Calculated properties

Task: estimate the HSE06 result for RbTlI2 in R3m.
Answer: conduction-band effective mass 0.38 m0

Task: estimate the mTASK result for neutral oxygen at an interstitial site in NaFeAlH6 in P312 (supercell of 72 atoms).
Answer: net μ_spin per cell 2.001 Bohr magnetons

Task: estimate the r2SCAN result for VW8 in I4/mmm.
Answer: average DOS within approximately ±0.2 eV of the Fermi level 0.381 states/eV per atom

Q: What does r2SCAN give for a neutral vacancy on the platinum sublattice in MgYPt2 in Fm-3m (supercell of 32 atoms)?
A: The average DOS within approximately ±0.4 eV of the Fermi level is 0.425 states/eV per atom.

Task: estimate the PBEsol result for phosphorus on the sulfur site (next to 1 Hf and 2 Sn) in a sheet of HfSnS4 (12.5% P doping).
Answer: net μ_spin per cell 1 Bohr magnetons and largest local spin magnetic moment μ_spin 0.446 Bohr magnetons

Task: estimate the HSE06 result for a neutral vacancy on the antimony sublattice in Ba2Mg4Sn3Sb in P-4m2 (supercell of 40 atoms).
Answer: average DOS within approximately ±0.4 eV of the Fermi level 0.186 states/eV per atom

Task: estimate the HSE06 result for the (11-20) surface of CoCuSn4 in R-3m (8.8 Å film).
Answer: workfunction 4.32 eV

Q: What does SOGGA11 give for a neutral vacancy on the rhodium sublattice in MgRh2PtB in P4/mmm (supercell of 30 atoms)?
A: The average DOS within approximately ±0.4 eV of the Fermi level is 0.629 states/eV per atom.

Task: estimate the rev-vdW-DF2 result for a sheet of Ge4Se3Te in P21/m (1 layer).
Answer: calculated Eg (direct) 1.079 eV

Task: estimate the PBEsol result for the (110) surface of HfRuFeGa in F-43m (4.3 Å thin film).
Answer: average DOS within approximately ±0.2 eV of the Fermi level 1.082 states/eV per atom, degree of spin polarisation around EF -53.05 % and largest local spin magnetic moment μ_spin 1.791 Bohr magnetons

Q: What does HSE06 give for the (100) surface of ZrTiGe2O8 in Cmm2 (9.6 Å thin film)?
A: The VBM depth below vacuum is 8.38 eV.

Task: estimate the WC result for Co11Pd3 in P3m1 (remark: doubtful: it includes the strain energy of another functional's geometry).
Answer: ΔEf 0.08 eV/atom

Q: What does PBEsol give for a neutral Y vacancy (next to 1 Au and 2 Ge) in Y8AuGe5 in I-4 (28-atom cell)?
A: The average DOS within approximately ±0.4 eV of the Fermi level is 0.570 states/eV per atom.

Task: estimate the r2SCAN result for the (10-10) surface of Mg3RhPt2In3 in P-62m (13.3 Å thin film).
Answer: calculated energy gap 0.00 eV

Q: What does r2SCAN give for nickel on the chromium site in CrRh3 in Pm-3m (1 out of 8) (remark: doubtful: it includes the strain energy of another functional's geometry)?
A: The substitution energy is 0.67 eV.

Task: estimate the rigid-ion Morse (force field) result for GeSiO4 in Cmmm.
Answer: atomic volume 8.9 A^3/atom